Computed values

Within r2SCAN+rVV10, Ba₆S₅ [No. 12] is found to have a mean Bader charge (Ba) of 1.33 e and a mean Bader charge (S) of -1.51 e. Within r2SCAN+U+rVV10, Cl₈Fe₂V [No. 12] is found to have a mean Bader charge (Fe) of 1.56 e, a mean Bader charge (V) of 1.54 e and a mean Bader charge (Cl) of -0.58 e. CuPS₃Tl [No. 14] was studied in r2SCAN, where its mean Bader charge (Tl) equals 0.66 e, its mean Bader charge (Cu) equals 0.47 e, its mean Bader charge (P) equals 1.18 e and its mean Bader charge (S) equals -0.77 e. Within r2SCAN, AgCaP [No. 129] is found to have a mean Bader charge (Ca) of 1.42 e, a mean Bader charge (Ag) of 0.02 e and a mean Bader charge (P) of -1.44 e. Within r2SCAN, PPdSr [No. 194] is found to have a mean Bader charge (Sr) of 1.44 e, a mean Bader charge (Pd) of -0.54 e and a mean Bader charge (P) of -0.90 e. Within r2SCAN+rVV10, Ba5La3S8 [R-3m] is found to have a mean Bader charge (Ba) of 1.33 e, a mean Bader charge (La) of 1.76 e and a mean Bader charge (S) of -1.49 e. GeNi₂Se₃ [No. 44] was studied in r2SCAN, where its mean Bader charge (Ni) equals 0.36 e, its mean Bader charge (Ge) equals 0.77 e and its mean Bader charge (Se) equals -0.49 e. Ga₅IrTi₆ [No. 71] was studied in r2SCAN, where its mean Bader charge (Ti) equals 1.06 e, its mean Bader charge (Ir) equals -2.06 e and its mean Bader charge (Ga) equals -0.86 e. Within r2SCAN+rVV10, BaFrPSe₄ [No. 11] is found to have a mean Bader charge (Fr) of 0.82 e, a mean Bader charge (Ba) of 1.47 e, a mean Bader charge (P) of 0.54 e and a mean Bader charge (Se) of -0.71 e. FeO₆WZn₂ [No. 1] was studied in r2SCAN+U, where its mean Bader charge (Zn) equals 1.37 e, its mean Bader charge (Fe) equals 1.53 e, its mean Bader charge (W) equals 3.20 e and its mean Bader charge (O) equals -1.24 e. Within r2SCAN, Zr5Au3S [P63/mcm] is found to have a mean Bader charge (Zr) of 1.47 e, a mean Bader charge (Au) of -1.96 e and a mean Bader charge (S) of -1.48 e. Within r2SCAN, Ba4PdPt3 [Pmm2] is found to have a mean Bader charge (Ba) of 1.21 e, a mean Bader charge (Pd) of -1.00 e and a mean Bader charge (Pt) of -1.28 e. Within r2SCAN+U, NbO₄V [No. 14] is found to have a mean Bader charge (Nb) of 2.89 e, a mean Bader charge (V) of 1.98 e and a mean Bader charge (O) of -1.22 e. Ag₈Ca₃Ga₃ [No. 71] was studied in r2SCAN, where its mean Bader charge (Ca) equals 1.43 e, its mean Bader charge (Ag) equals -0.52 e and its mean Bader charge (Ga) equals -0.04 e. Mg5Au2Ga5 [C2/m] was studied in r2SCAN, where its mean Bader charge (Mg) equals 1.56 e, its mean Bader charge (Au) equals -1.82 e and its mean Bader charge (Ga) equals -0.83 e. Within r2SCAN+rVV10, C₁₁H₉F₂N₃O₂ [No. 4] is found to have a mean Bader charge (C) of 0.40 e, a mean Bader charge (H) of 0.10 e, a mean Bader charge (O) of -1.19 e, a mean Bader charge (N) of -0.52 e and a mean Bader charge (F) of -0.69 e.